## Mg3Cd3Se5Te (P3m1)
MACE-MPA-0 (machine-learned potential) results
formation energy: -0.91 eV per atom

## rhombohedral Sr<sub>2</sub>AuAl (R3m, no. 160)
DFT-HSE06 results
remark: doubtful: it includes the strain energy of another functional's geometry
formation energy: -0.46 eV per atom

## tetragonal Al<sub>6</sub>P<sub>3</sub>As<sub>2</sub>Sb (P-4m2, no. 115)
DFT-PBEsol results
formation energy: -0.42 eV per atom

## hexagonal SrIrZn (P-6m2, no. 187)
DFT-r2SCAN results
formation energy: -0.27 eV per atom

## monoclinic YWN<sub>3</sub> (Pm, no. 6)
DFT-PBEsol results
formation energy: -1.10 eV per atom

## tetragonal MgZnSe<sub>2</sub> (P-4m2, no. 115)
DFT (LDA) results
formation energy: -0.94 eV per atom

## rhombohedral TaW<sub>2</sub>N<sub>3</sub> (R32, no. 155)
DFT (LDA) results
formation energy: -0.88 eV per atom

## tetragonal W<sub>2</sub>Mo<sub>2</sub>GeSi<sub>7</sub> (P4mm, no. 99)
DFT-HSE06 results
formation energy: -0.40 eV per atom

## inverse perovskite Sc<sub>3</sub>InN
PET-OMat-S (machine-learned potential) results
formation energy: -1.15 eV per atom

## trigonal WCdInF<sub>6</sub> (P312, no. 149)
MS-PBEl results
remark: doubtful: it relaxed to a cell whose proportions differ from the given one's by over 8%
formation energy: -1.76 eV per atom

## monoclinic GaAl<sub>3</sub>P<sub>2</sub>Sb<sub>2</sub> (Cm, no. 8)
BEEF-vdW results
formation energy: -0.32 eV per atom

## CdZn4Se4Te (Cm)
r2SCAN+D3(BJ)-ATM results
remark: doubtful: it includes the strain energy of another functional's geometry
formation energy: -0.74 eV per atom

## monoclinic CaMg<sub>5</sub>La<sub>4</sub> (P2/m, no. 10)
DFT-PBEsol results
formation energy: 0.02 eV per atom

## rhombohedral LaPd<sub>2</sub>Si (R-3m, no. 166)
DFT-HSE06 results
formation energy: -0.97 eV per atom

## trigonal Pb<sub>2</sub>MgS<sub>3</sub> (P-3m1, no. 164)
SCAN results
remark: doubtful: it includes the strain energy of another functional's geometry
formation energy: -0.92 eV per atom

## KNa2TlBr4 (P2/m)
DFT-r2SCAN results
formation energy: -1.72 eV per atom